SevenNet-0 (machine-learned potential) gives S_Se in a sheet of HgTeSe2 (substitution level 1/24) (remark: doubtful: it relaxed to a cell whose proportions differ from the given one's by over 8%) a substitutional energy of 0.25 eV. r2SCAN+SOC predicts that Sb_Pd in pyrite-type PdSe2 (substitution level 1/8) (remark: doubtful: it includes the strain energy of another functional's geometry) has a substitutional energy of 1.26 eV. HSE06 predicts that S_P in In2GaPAs2 (space group #1) (substitution level 1/6) (remark: doubtful: it includes the strain energy of another functional's geometry) has a substitutional energy of 0.36 eV. HSE06 predicts that Ag substituting for Cu (next to 2 Al, 8 Cu and 2 Ni) in NiCu6Al (space group P4/mmm) (1 in 24) (remark: doubtful: it includes the strain energy of another functional's geometry) has a substitutional energy of 0.50 eV. vdW-DF2 gives Mg_Ti in 1T-TiSe2 (space group #164) (substitution level 1/9) (remark: doubtful: it includes the strain energy of another functional's geometry) a substitutional energy of 1.51 eV. r²SCAN gives Al_Co (next to 4 Mn and 8 Ni) in MnFeCo2Ni4 (space group #123) (substitution level 1/8) a substitutional energy of -1.30 eV. GGA-PBEsol gives Co_Ni in Pd3Ni (space group #12) (substitution level 1/8) a substitutional energy of -0.01 eV. HSE06 predicts that S_F (site 2 of 3) in Pd2F5 (space group #2) (substitution level 1/20) (remark: doubtful: it includes the strain energy of another functional's geometry) has a substitutional energy of 1.71 eV. PET-OMat-S (machine-learned potential) gives Sn_Ga (next to 4 Sb) in Ga5PSb4 (space group #82) (substitution level 1/20) a substitutional energy of 0.60 eV. HSE06 gives Co_Cu in stannite-type Cu2ZnGeSe4 (substitution level 1/8) (remark: doubtful: it includes the strain energy of another functional's geometry) a substitutional energy of 0.22 eV. LDA predicts that Pb_Ta in Ta2WMo2Si3 (space group #15) (substitution level 1/8) (remark: doubtful: it includes the strain energy of another functional's geometry) has a substitutional energy of 4.69 eV. r²SCAN predicts that Tl_In in Sr2Pt4Zn3In (space group #115) (substitution level 1/4) has a substitutional energy of 0.89 eV. r²SCAN gives Ag_Hg in HgCr2Se4 (space group #141) (substitution level 1/4) a substitutional energy of 0.34 eV. LDA predicts that Te substituting for Sb in CdSbP (space group C2) (1 in 8) (remark: doubtful: it includes the strain energy of another functional's geometry) has a substitutional energy of 0.18 eV. GGA-PBEsol predicts that Hg_Al (next to 2 Al and 6 Cu) in Ca2Cu7Al3 (space group #10) (substitution level 1/6) has a substitutional energy of 0.39 eV. r²SCAN predicts that Bi_Sb in La6RhSb2 (space group #157) (substitution level 1/6) (remark: doubtful: it includes the strain energy of another functional's geometry) has a substitutional energy of 0.49 eV. r²SCAN gives Se_S (site 1 of 3) in a sheet of In2Ga2S3Te3 (substitution level 1/6) a substitutional energy of 0.11 eV. r²SCAN predicts that Te_Mg in MgCN2 (space group #166) (substitution level 1/8) has a substitutional energy of 7.55 eV. LDA gives As substituting for Ti in tetragonal SrTiO3 (space group I4/mcm) (1 in 8) (remark: doubtful: it includes the strain energy of another functional's geometry) a substitutional energy of 6.41 eV. r2SCAN+SOC gives Pb_In in Y3Ru2In (space group #123) (substitution level 1/4) a substitutional energy of 0.03 eV. HSE06 predicts that P_Se (3-fold site) in Chevrel-phase SrMo6Se8 (substitution level 1/16) has a substitutional energy of 1.22 eV. LDA predicts that F_O in Ba2CdPoO6 (space group #225) (substitution level 1/24) (remark: doubtful: it includes the strain energy of another functional's geometry) has a substitutional energy of -1.79 eV. HSE06 predicts that S_O (site 7 of 8) in SrZrP2O8 (space group #2) (substitution level 1/32) has a substitutional energy of 3.68 eV. r2SCAN+SOC gives Sn_Nb in NbAu2 (space group #191) (substitution level 1/9) (remark: doubtful: it includes the strain energy of another functional's geometry) a substitutional energy of 1.55 eV.